Compound & Case & Method & Remark & ΔE_diss(0 K) [eV] \\
\hline
GaHI⁻(g) → GaH(g) + I⁻(g) & - & ωB97M-V//ωB97X-D3(BJ) & not checked against measurements & 0.87 \\
CuCl(PH3)⁻(g) → Cu(PH3)(g) + Cl⁻(g) & - & ωB97M-V//ωB97X-D3(BJ) & not checked against measurements & 1.50 \\
reaction MoF4(NH2)⁺(g) → MoF3(NH2)(g) + F⁺(g) & - & ωB97M-V//ωB97X-D3(BJ) & not checked against measurements & 12.40 \\
gas-phase dissociation InHEt2⁻ → InEt2⁻ + H & - & ωB97M-V//ωB97X-D3(BJ) & not checked against measurements & 2.10 \\
gas-phase dissociation BBr3(thf)⁻ (in loosely held pieces) → BBr2(thf)⁻ (as loosely held pieces) + Br & thf: tetrahydrofuran & ωB97M-V//ωB97X-D3(BJ) & not checked against measurements & 3.35 \\
reaction MoHCl2⁺(g) → MoCl2(g) + H⁺(g) & - & ωB97M-V//ωB97X-D3(BJ) & not checked against measurements & 7.08 \\
gas-phase dissociation GaMe3(SMe2)⁺ → GaMe3 + Me2S⁺ & - & ωB97M-V//ωB97X-D3(BJ) & not checked against measurements & 1.34 \\
gas-phase dissociation SnMe2(NH2)2⁻ → SnMe(NH2)2 + CH3⁻ & - & ωB97M-V//ωB97X-D3(BJ) & not checked against measurements; the ion is at best metastable & 2.41 \\
gas-phase dissociation CH2NMe2⁺ → MeN=CH2 + CH3⁺ & parent molecule: dimethylaminomethyl radical & ωB97M-V//ωB97X-D3(BJ) & not checked against measurements & 5.10 \\
the gas-phase dissociation CHBrI2⁺ (rearranged) → CHBrI⁺ + I & - & ωB97M-V//ωB97X-D3(BJ) & not checked against measurements & 0.62 \\
gas-phase dissociation MoCp(allyl)(CO)⁺ → MoCp(allyl)⁺ + CO & - & ωB97M-V//ωB97X-D3(BJ) & not checked against measurements; a ground state's spin is unsure & 1.52 \\
the gas-phase dissociation GaH3(NCMe)⁺ → GaH2(NCMe)⁺ + H & NCMe: acetonitrile & ωB97M-V//ωB97X-D3(BJ) & not checked against measurements & 0.09 \\
TaI5⁺(g) dissociating from its rearranged geometry to TaI4⁺(g) and I(g) & - & ωB97M-V//ωB97X-D3(BJ) & not checked against measurements & 0.30 \\
gas-phase dissociation Sc(SiH3)Cl2⁺ (rearranged) → Sc(SiH3)Cl⁺ (rearranged) + Cl & - & ωB97M-V//ωB97X-D3(BJ) & not checked against measurements; unsure, as CCSD(T) disagrees & 3.99 \\
removal of one neutral hydrogen atom from gaseous MoO2H2⁻ to leave MoO2H⁻ & - & ωB97M-V//ωB97X-D3(BJ) & not checked against measurements & 3.10 \\
gas-phase dissociation GaH3(NMe3)⁺ → GaH3 + NMe3⁺ & - & ωB97M-V//ωB97X-D3(BJ) & not checked against measurements & 0.06 \\
gas-phase dissociation TaCl4(dmae)⁺ → TaCl4 + dmae⁺ (rearranged) & dmae: 2-dimethylaminoethoxo & ωB97M-V//ωB97X-D3(BJ) & not checked against measurements & 0.38 \\
gas-phase dissociation GaH3(SMe2)⁺ (in loosely held pieces) → GaH3⁺ (as loosely held pieces) + Me2S & - & ωB97M-V//ωB97X-D3(BJ) & not checked against measurements; DFT may falsely share the charge between the ion's pieces & 2.30 \\
AlCl2(OCH2CF3)⁻(g) → AlCl(OCH2CF3)(g) + Cl⁻(g) & - & ωB97M-V//ωB97X-D3(BJ) & not checked against measurements & 2.67 \\
reaction LuCl2⁺(g) → LuCl⁺(g) + Cl(g) & - & ωB97M-V//ωB97X-D3(BJ) & not checked against measurements & 4.62 \\
WF2Cl3⁻(g) → WFCl3(g) + F⁻(g) & - & ωB97M-V//ωB97X-D3(BJ) & not checked against measurements & 4.38 \\
the gas-phase dissociation SnH(NH2)3⁻ → SnH(NH2)2 + NH2⁻ & - & ωB97M-V//ωB97X-D3(BJ) & not checked against measurements; the ion is at best metastable & 2.38 \\
the gas-phase dissociation SnMe(vinyl)⁻ → SnMe + C2H3⁻ & - & ωB97M-V//ωB97X-D3(BJ) & not checked against measurements & 2.94 \\
reaction CFBr2I⁺(g) → CFBrI(g) + Br⁺(g) & - & ωB97M-V//ωB97X-D3(BJ) & not checked against measurements & 4.48 \\